First-principles data

Within dielectric-dependent range-separated hybrid r2SCAN, Y_Mo with an adjacent Se vacancy in freestanding single-layer 2H-MoSe<sub>2</sub> is found to have a most positive thermodynamically stable charge of 1 e and a stable charge state, min. of -2 e. The point defect Mo<sub>i</sub> in Ga<sub>7</sub>AlAs<sub>8</sub> (#216) (ordered phase of the alloy) was studied in HSE06 (remark: a lower state may be missing; a further charge may be stable; this method missed its lab check), where its highest stable defect charge state equals 2 e and its lowest charge state that is stable equals 0.00 e. Within r2SCAN with HSE06 band edges, the point defect Sn<sub>Se</sub> in MgZn<sub>7</sub>Se<sub>8</sub> (#216) (ordered alloy, 16e, Zn×4 at 2.47 Å on average) (remark: a further charge may be stable) is found to have a highest stable defect charge state of 4 e. Mn on Zr's site in PbZrO3 (Pbam) was studied in r2SCAN with HSE06 band edges (remark: the carriers may be the host's own; a charge may not be stable; a further charge may be stable; this method missed its lab check), where its highest stable defect charge state equals 3 e. The point defect Nb<sub>Al</sub> in luzonite Ga<sub>3</sub>AlAs<sub>4</sub> (ordered phase of the alloy) was studied in DD-RSH-CAM (remark: a charge may not be stable), where its highest stable defect charge state equals 2 e. The point defect Si<sub>S</sub> in Ge<sub>4</sub>Se<sub>3</sub>S (#2) (ordered phase of the alloy) was studied in HSE06 (remark: a charge may not be stable; a further charge may be stable), where its highest stable defect charge state equals 2 e. Na on Sb's site in stibnite Sb2S3 (Pnma) (on the 4c site with 6 S neighbours at a mean 2.84 Å) was studied in r2SCAN+rVV10 with HSE06 band edges (remark: a charge may not be stable; a further charge may be stable), where its highest stable defect charge state equals 2 e. Within DD-RSH-CAM, the point defect Si<sub>i</sub> in Bi<sub>3</sub>SbTe<sub>6</sub> (#166) (ordered phase of the alloy) (remark: a lower state may be missing; a further charge may be stable; a charge may not be stable; this method missed its lab check) is found to have a highest stable defect charge state of 4 e. The point defect Pd<sub>i</sub> in Si<sub>2</sub>CN<sub>4</sub> (#41) was studied in DD-RSH-CAM (remark: a lower state may be missing; this method missed its lab check), where its highest stable defect charge state equals 2 e. Br on Se's site in orthorhombic Sb2Se3 (Pnma) (on the 4c site with 3 Sb neighbours at a mean 2.76 Å) was studied in r2SCAN+rVV10 with HSE06 band edges (remark: a lower state may be missing; this method missed its lab check), where its highest stable defect charge state equals 1 e and its lowest charge state that is stable equals -1 e. Interstitial Ag in rhombohedral LaAlO3 (R-3c) was studied in r2SCAN with HSE06 band edges (remark: a further charge may be stable; a lower state may be missing), where its highest stable defect charge state equals 3 e. Within HSE06, the point defect Cu<sub>Zr</sub> in m-ZrO<sub>2</sub> (remark: a further charge may be stable; this method missed its lab check) is found to have a highest stable defect charge state of 2 e. Within HSE06, the point defect H<sub>S</sub> in Zn<sub>4</sub>SeS<sub>3</sub> (#215) (ordered phase of the alloy) (remark: this method missed its lab check) is found to have a highest stable defect charge state of 1 e and a lowest charge state that is stable of -1 e. The point defect Cd<sub>In</sub> in InSb-I was studied in HSE06 (remark: this method missed its lab check), where its highest stable defect charge state equals 0.00 e and its lowest charge state that is stable equals -1 e. Ca on Al's site in YAG (Y3Al5O12) (Ia-3d) (on the 16a site with 6 O neighbours at a mean 1.92 Å) was studied in HSE06 (remark: not checked against measurements), where its highest stable defect charge state equals 1 e and its lowest charge state that is stable equals -1 e. The point defect Cl<sub>Se</sub> in rhombohedral Bi<sub>2</sub>Se<sub>3</sub> (Wyckoff position 6c, coordinated by 3 Bi at an average distance of 2.85 Å) was studied in HSE06 (remark: a further charge may be stable; this method missed its lab check), where its highest stable defect charge state equals 1 e and its lowest charge state that is stable equals 0.00 e. The point defect Co<sub>i</sub> in B-Nb<sub>2</sub>O<sub>5</sub> was studied in DD-RSH-CAM (remark: a lower state may be missing; a further charge may be stable; this method missed its lab check), where its highest stable defect charge state equals 7 e and its lowest charge state that is stable equals 0.00 e. The point defect Ti<sub>In</sub> in InAlP<sub>2</sub> (#115) was studied in HSE06 (remark: this method missed its lab check), where its highest stable defect charge state equals 1 e and its lowest charge state that is stable equals -1 e. The point defect Ba<sub>Al</sub> in Al<sub>2</sub>SbAs (#115) (ordered phase of the alloy) was studied in r2SCAN+rVV10 with HSE06 band edges (remark: this method missed its lab check), where its highest stable defect charge state equals 1 e and its lowest charge state that is stable equals -1 e. The point defect Ni<sub>i</sub> in GaAl<sub>3</sub>P<sub>4</sub> (#215) (ordered phase of the alloy) was studied in HSE06 (remark: a lower state may be missing; this method missed its lab check), where its highest stable defect charge state equals 1 e and its lowest charge state that is stable equals 0.00 e. The point defect Au<sub>Ge</sub> in alpha-quartz GeO<sub>2</sub> was studied in HSE06 (remark: a further charge may be stable), where its highest stable defect charge state equals 3 e and its lowest charge state that is stable equals -3 e. The point defect Pb<sub>Ga</sub> in zinc blende GaSb (#216) was studied in DD-RSH-CAM (remark: this method missed its lab check), where its highest stable defect charge state equals 1 e and its lowest charge state that is stable equals -1 e. Within HSE06, a vacancy of B beside O on N's site in free-standing monolayer h-BN is found to have a most positive thermodynamically stable charge of 0.00 e and a stable charge state, min. of -1 e. Interstitial H in Al4Sb3As (P-43m) (an ordered alloy) was studied in r2SCAN+rVV10 with HSE06 band edges (remark: a lower state may be missing), where its highest stable defect charge state equals 1 e and its lowest charge state that is stable equals -1 e.